Calculated properties

- Ru2Si (Pnma), freestanding 0.44 nm (100) film, atomic layers: 10, termination: Ru on Si (both surfaces), as-cut outer layer spacing: 0.18 Å: r2SCAN meta-GGA (remark: magnetic here, unlike the bulk, perhaps spuriously) optimized spacing between layers 1 and 2, counted from the top surface 0.291 Å, optimized spacing between layers 2 and 3, counted from the top surface 0.516 Å, relaxed interlayer distance between layers 3 and 4 from the top (negative because their order is reversed) -0.072 Å
- RuAl (Pm-3m), free-standing 0.78 nm thick (111) film, 9 atomic layers, both faces Al-terminated, with 6.5 H atoms/nm² adsorbed in an ordered layer on the top face: r2SCAN meta-GGA optimized spacing between layers 1 and 2, counted from the top surface 0.676 Å, optimized spacing between layers 2 and 3, counted from the top surface 0.980 Å, optimized spacing between layers 3 and 4, counted from the top surface 0.847 Å
- Mo (molybdenum) (Im-3m), freestanding 1.42 nm (100) film, 9 monolayers: r2SCAN meta-GGA optimized spacing between layers 1 and 2, counted from the top surface 1.375 Å, optimized spacing between layers 2 and 3, counted from the top surface 1.626 Å, optimized spacing between layers 3 and 4, counted from the top surface 1.567 Å
- PtAl (P213), freestanding 1.69 nm (111) film, 24-atomic-layer slab, asymmetrically terminated, top ending in Pt and truncated 0.87 Å above the next Al layer: r2SCAN meta-GGA optimized spacing between layers 1 and 2, counted from the top surface 0.609 Å, optimized spacing between layers 2 and 3, counted from the top surface 0.817 Å, optimized spacing between layers 3 and 4, counted from the top surface 0.956 Å
- TiN (titanium nitride) (Fm-3m), freestanding 0.64 nm (100) film, 3 monolayers: r2SCAN meta-GGA optimized spacing between layers 1 and 2, counted from the top surface 2.090 Å, optimized spacing between layers 2 and 3, counted from the top surface 2.090 Å
- CuAl2 (copper dialuminide) (I4/mcm), freestanding 0.8 nm (100) film, ordered fluorine adsorption at 3.5 atoms/nm² on the upper face of a slab of 8 atomic planes, each side ending in Al initially 1.09 Å from the Al plane beneath: r2SCAN meta-GGA optimized spacing between layers 1 and 2, counted from the top surface 0.951 Å, optimized spacing between layers 2 and 3, counted from the top surface 0.834 Å, optimized spacing between layers 3 and 4, counted from the top surface 1.036 Å
- NiSi2 (nickel disilicide) (Fm-3m), freestanding 0.76 nm (110) film, 4 monolayers: r2SCAN meta-GGA optimized spacing between layers 1 and 2, counted from the top surface 1.887 Å, optimized spacing between layers 2 and 3, counted from the top surface 1.917 Å, optimized spacing between layers 3 and 4, counted from the top surface 1.887 Å
- ZrN (zirconium nitride) (Fm-3m), freestanding 1.83 nm (100) film, 8 monolayers: r2SCAN meta-GGA optimized spacing between layers 1 and 2, counted from the top surface 2.263 Å, optimized spacing between layers 2 and 3, counted from the top surface 2.297 Å, optimized spacing between layers 3 and 4, counted from the top surface 2.287 Å
- TiSi (titanium monosilicide) (Pnma), freestanding 0.54 nm (010) film, 3 monolayers: r2SCAN meta-GGA optimized spacing between layers 1 and 2, counted from the top surface 1.796 Å, optimized spacing between layers 2 and 3, counted from the top surface 1.796 Å
- Al3Sc (scandium trialuminide) (Pm-3m), freestanding 0.72 nm (110) film, 5 atomic layers, Al-terminated on both sides, ordered H adlayer of 4.2 atoms/nm² on the top surface: r2SCAN meta-GGA optimized spacing between layers 1 and 2, counted from the top surface 1.389 Å, optimized spacing between layers 2 and 3, counted from the top surface 1.495 Å, optimized spacing between layers 3 and 4, counted from the top surface 1.515 Å
- TiSi2 (titanium disilicide) (Fddd), freestanding 0.87 nm (111) film, slab of 14 atomic planes with two silicon-terminated surfaces, each cut 0.28 Å above the next silicon plane, indexed with a shortest and c longest: r2SCAN meta-GGA (remark: partly reconstructed from the ideal cut) optimized spacing between layers 1 and 2, counted from the top surface 0.335 Å, optimized spacing between layers 2 and 3, counted from the top surface 1.032 Å, optimized spacing between layers 3 and 4, counted from the top surface 0.139 Å
- WC (tungsten carbide) (P-6m2), freestanding 1.75 nm (11-20) film, 12 monolayers: r2SCAN meta-GGA (remark: magnetic here, unlike the bulk, perhaps spuriously) optimized spacing between layers 1 and 2, counted from the top surface 1.318 Å, optimized spacing between layers 2 and 3, counted from the top surface 1.473 Å, optimized spacing between layers 3 and 4, counted from the top surface 1.451 Å